DFT results

Compound; Symmetry; Case; Theory; Result
trigonal GaAl₂As₃; No. 156; ε_biax = +2.4% in the (0001) plane; PET-MAD-S 1.6+D3(BJ) (machine-learned potential); "ΔE vs. the undeformed cell 12.23 meV per atom; mean biaxial stress (tension positive) 3.500 GPa"
orthorhombic ordered Mg₀.₅Zn₀.₅O; No. 31; -2.4% uniaxial deformation along [001]; GGA-PBE; "ΔE vs. the undeformed cell 2.440 meV per atom; uniaxial stress σ (positive in tension) -2.579 GPa"
orthorhombic CdHgSTe; No. 25; ε_biax = -1% in the (001) plane; PBE+D4; "ΔE vs. the undeformed cell 0.730 meV per atom; mean biaxial stress (tension positive) -0.386 GPa"
rhombohedral In₃Ga₃WO₁₂; No. 146; +2% biaxial strain in (0001), no Poisson relaxation; GGA-PBE; "ΔE vs. the undeformed cell 6.665 meV per atom; mean biaxial stress (tension positive) 4.574 GPa"